CuAu-ordered In0.5Ga0.5Sb by PBEsol+D3 (remark: doubtful: it includes the strain energy of another functional's geometry) => energy of mixing from GaSb and InSb in the F-43m structure 16.87 meV/atom